When BaVF4 (Cmcm, orthorhombic) is calculated with HSE06, the calculated energy gap is 3.5 eV.
When SrP8N14 (Cmcm, orthorhombic) is calculated with HSE06, the calculated energy gap is 5.6 eV.
We ran HSE06 on In2(CN2)3 (R-3c, rhombohedral) and found that its calculated energy gap is 3.4 eV.
We ran HSE06 on (O2)Zn2F5 (Cmmm) and found that its calculated energy gap is 0.7 eV.
We ran HSE06 on C10H13ClN2O3S (P2_1, monoclinic) and found that its calculated energy gap is 4.8 eV.
We ran HSE06 on SrGaIrO6 (P312, trigonal) and found that its calculated energy gap is 0.8 eV.
We ran r2SCAN+rVV10 on Tl2PrBiS4 (P2/m, monoclinic) (remark: 4f levels left out) and found that its calculated energy gap is 1.0 eV.
We ran HSE06 on Am(BF4)2 (C2/m) and found that its calculated energy gap is 3.3 eV.
We ran HSE06 on La2MnO2Se2 (P-4m2, tetragonal) and found that its calculated energy gap is 3.3 eV.
When Cs3Ce3PuSe8 (R-3m, rhombohedral) is calculated with HSE06, the calculated energy gap is 1.0 eV.
We ran r2SCAN on GdSb5O12 (R-3m) and found that its calculated energy gap is 3.8 eV.
We ran HSE06 on PtC10N2H8Br2Cl2 (P-1, triclinic) and found that its calculated energy gap is 3.3 eV.
We ran r2SCAN+U on NaMn2Mo2O10H3 (C2/m) and found that its calculated energy gap is 2.5 eV.
When CdInSnBr5 (C2/c, monoclinic) is calculated with r2SCAN+rVV10, the calculated energy gap is 2.6 eV.
When KTl4F12 (Im-3, cubic) is calculated with r2SCAN, the calculated energy gap is 0.0 eV.
We ran r2SCAN on Cu(O2)F (Pmn2_1, orthorhombic) and found that its calculated energy gap is 0.2 eV.
We ran r2SCAN on ordered W0.75Mo0.25 (P4/mmm, tetragonal) and found that its calculated energy gap is 0.0 eV.
We ran r2SCAN on CaLaAu3 (Cmcm, orthorhombic) and found that its calculated energy gap is 0.0 eV.
We ran HSE06 on RbHgMnCl5 (C2/c, monoclinic) and found that its calculated energy gap is 3.0 eV.
We ran HSE06 on Yb2NiRuO6 (C2/m) and found that its calculated energy gap is 1.6 eV.
We ran r2SCAN+U+rVV10 on Sr3Pb3Cu3O8Cl (Pm, monoclinic) and found that its calculated energy gap is 0.0 eV.
When CaPa2MoO8 (Cmmm, orthorhombic) is calculated with HSE06, the calculated energy gap is 1.7 eV.
We ran HSE06 on Rb3Ir2H9 (P6_3/mmc, hexagonal) and found that its calculated energy gap is 3.5 eV.
When ordered GeTe0.75Se0.25 (R3m, rhombohedral) is calculated with GW (G0W0@r2SCAN), the calculated energy gap is 0.5 eV.
When B2 NaCl (Pm-3m, cubic) is calculated with r2SCAN, the calculated energy gap is 4.9 eV. In the lab, NaCl (Fm-3m) shows a band gap of 9.0 eV (approximate value).
We ran HSE06 on FeIrSe4 (P2_1/c, monoclinic) and found that its calculated energy gap is 0.0 eV.
When LiTl3S2 (C2/m, monoclinic) is calculated with HSE06, the calculated energy gap is 1.5 eV.
We ran r2SCAN on Sr4Mg3Ga2 (C2/m, monoclinic) and found that its calculated energy gap is 0.0 eV.
We ran HSE06 on Tl3PrPm2Te6 (C2/m) (remark: 4f levels left out) and found that its calculated energy gap is 0.9 eV.
When C5H5CuN3O5 (Pnma, orthorhombic) is calculated with HSE06, the calculated energy gap is 3.8 eV.
When LaAu2Ga3 (C2/m, monoclinic) is calculated with r2SCAN, the calculated energy gap is 0.0 eV.
We ran HSE06 on Ag4CuCl5 (R3m, rhombohedral) and found that its calculated energy gap is 1.8 eV.